1. Y₂Sc₃Ni₂ (space group C2/m): DFT-r2SCAN elastic constant (C11) 95.1 GPa, elastic constant (C12) 46.5 GPa, elastic constant (C13) 39.4 GPa, elastic constant (C22) 92.3 GPa, elastic constant (C23) 47.9 GPa, elastic constant (C33) 78.8 GPa
2. Ti₃TaFe₂ (space group P4/mmm): DFT-r2SCAN elastic constant (C11) 224 GPa, elastic constant (C12) 29.3 GPa, elastic constant (C13) 82.9 GPa, elastic constant (C33) 236 GPa, elastic constant (C44) 79.1 GPa, elastic constant (C66) 45.7 GPa
3. NiRhF₆ (space group R-3): r2SCAN+U elastic constant (C11) 78.0 GPa, elastic constant (C12) 6.1 GPa, elastic constant (C13) 40.2 GPa, elastic constant (C33) 107 GPa, elastic constant (C44) 53.7 GPa, elastic constant (C14) -23.6 GPa
4. Zr₄CuSi₄ (space group C2/m): DFT-r2SCAN elastic constant (C11) 335 GPa, elastic constant (C12) 81.3 GPa, elastic constant (C13) 57.8 GPa, elastic constant (C22) 248 GPa, elastic constant (C23) 102 GPa, elastic constant (C33) 290 GPa